DFT results

GGA-PBEsol gives the neutral point defect V_Ti in ordered Zr2.5Ti0.5Zn2 [P4/mmm] (40-atom supercell, referenced to the pure elements) a formation energy E_f of 1.74 eV.

r²SCAN gives a neutral Pd-on-Ni antisite (site 5 of 5) in PtPd2Ni5 [Pmm2] (32-atom cell, from the pure elements) a formation energy E_f of 0.21 eV.

r²SCAN predicts that a neutral Ti-on-Mo antisite in ZrTi2MoN2 [P2/m] (24-atom cell, from the pure elements) has a formation energy E_f of -1.30 eV.

r²SCAN predicts that the neutral point defect Se_Cd in Pb2CdSe2Te [Immm] (30-atom supercell, referenced to the pure elements) has a formation energy E_f of 2.21 eV.

r²SCAN predicts that a neutral Au vacancy (4-fold site) in SrAu2Ga2 [P4/nmm] (30-atom cell, from the pure elements) has a formation energy E_f of 1.13 eV.

r²SCAN+rVV10 gives the neutral point defect V_In (site 1 of 2) in Rh4NiZnIn2 [P4/mmm] (32-atom supercell, referenced to the pure elements) a formation energy E_f of 3.51 eV.

PET-OMat-S (machine-learned potential) predicts that the neutral point defect Al_Mg in Mg3Y3PtCuAl [P3] (27-atom supercell, referenced to the pure elements) has a formation energy E_f of -0.56 eV.

PET-OMat-S+D3(BJ) (machine-learned potential) gives the neutral point defect I_Cl in NbCl2I2 [Immm] (40-atom supercell, referenced to the pure elements) a formation energy E_f of 1.14 eV.

vdW-DF-cx gives a neutral Ca vacancy in Ca2HfIr3 [P63/mmc] (36-atom cell, from the pure elements) (remark: doubtful: it includes the strain energy of another functional's geometry) a formation energy E_f of 2.86 eV.

optB88-vdW gives a neutral Pd vacancy (site 2 of 4) in Mg2TiPd9 [P4/mmm] (48-atom cell, from the pure elements) (remark: doubtful: it includes the strain energy of another functional's geometry) a formation energy E_f of 1.15 eV.

r²SCAN+SOC predicts that the neutral point defect V_Ta (site 1 of 3) in HfTa5C6 [P4/mmm] (48-atom supercell, referenced to the pure elements) (remark: doubtful: it includes the strain energy of another functional's geometry) has a formation energy E_f of 3.93 eV.

MACE-MPA-0 (machine-learned potential) predicts that the neutral point defect V_Hg in ordered Mg0.25Cd0.5Hg0.25S [Pm] (32-atom supercell, referenced to the pure elements) has a formation energy E_f of 1.84 eV.

r²SCAN+D3(BJ) gives a neutral Se interstitial in CuAsSe2 [Pnma] (32-atom cell, from the pure elements) a formation energy E_f of 1.65 eV.

r²SCAN gives the neutral point defect V_Os in RuOsSe4 [P2/m] (24-atom supercell, referenced to the pure elements) a formation energy E_f of 1.51 eV.

PET-OMat-S+D3(BJ) (machine-learned potential) gives a neutral Y vacancy (site 2 of 2) in Y3Sc4N7 [R-3m] (42-atom cell, from the pure elements) a formation energy E_f of 8.74 eV.

MACE-MPA-0 (machine-learned potential) gives a neutral Pt vacancy (5-fold site) in Ca2Pt3PdAl4 [P-4m2] (30-atom cell, from the pure elements) a formation energy E_f of 3.28 eV.

HSE gives the neutral point defect Ga_Pt in LaPtGaN [P4/nmm] (32-atom supercell, referenced to the pure elements) (remark: doubtful: it includes the strain energy of another functional's geometry) a formation energy E_f of 1.31 eV.

GGA-PBEsol gives the neutral point defect Al_Ag (site 2 of 3) in Ag3Al5 [P4mm] (in the aluminum-rich limit, using a cell of 32 atoms) a formation energy E_f of 0.07 eV.

r²SCAN gives the neutral point defect V_Sn (site 1 of 2) in PbSn2S3 [P-1] (36-atom supercell, referenced to the pure elements) a formation energy E_f of 2.14 eV.

MACE-MPA-0 (machine-learned potential) gives the neutral point defect H_i in Ba2Au3Cu [Fmmm] (36-atom supercell, referenced to the pure elements) a formation energy E_f of -0.13 eV.

LDA gives the neutral point defect V_Y (15-fold site) in Y5Sb3 [P6_3/mcm] (in the antimony-rich limit, using a cell of 32 atoms) (remark: doubtful: it includes the strain energy of another functional's geometry) a formation energy E_f of 0.93 eV.

WC predicts that the neutral point defect C_i in Ni2Cu3Al3 [P-62m] (24-atom supercell, referenced to the pure elements) (remark: doubtful: it includes the strain energy of another functional's geometry) has a formation energy E_f of 2.33 eV.

r²SCAN+D3(BJ) predicts that the neutral point defect V_Pd (next to 8 Mg and 6 Pd) in Mg2ScPd3 [P4/mmm] (48-atom supercell, referenced to the pure elements) has a formation energy E_f of 1.72 eV.

r²SCAN+rVV10 gives a neutral Pt-on-Te antisite (site 3 of 4) in Pt4SSe3Te4 [Pm] (24-atom cell, from the pure elements) a formation energy E_f of 1.36 eV.